Computed values

OsBa3ON4 (P63mc) | DFT-r2SCAN | heat of formation -1.09 eV atom⁻¹
HfSiTe (P4/nmm) | r2SCAN+rVV10 | heat of formation -0.81 eV atom⁻¹
HgAsO3 (P-31m) | DFT-r2SCAN | heat of formation -1.05 eV atom⁻¹
In9Co2Na (P6/mmm) | DFT-r2SCAN | heat of formation -0.06 eV atom⁻¹
BiCsO2 (Pbcm) | r2SCAN+rVV10 | heat of formation -1.46 eV atom⁻¹
Ba3GeO5 (I4/mcm) | DFT-r2SCAN | heat of formation -2.74 eV atom⁻¹
SrLiSb (P63/mmc) | DFT-r2SCAN | heat of formation -1.13 eV atom⁻¹
NiMnY (P63/mmc) | DFT-r2SCAN | heat of formation -0.17 eV atom⁻¹
MnHfSi (P-62m) | DFT-PBE | heat of formation -0.66 eV atom⁻¹
HoAsS (Pnma) | DFT-PBE | heat of formation -1.56 eV atom⁻¹
ReW4Si3 (I4/mcm) | DFT-r2SCAN | heat of formation -0.14 eV atom⁻¹
Gd3RbO4F2 (P-3) | r2SCAN+rVV10 | heat of formation -3.64 eV atom⁻¹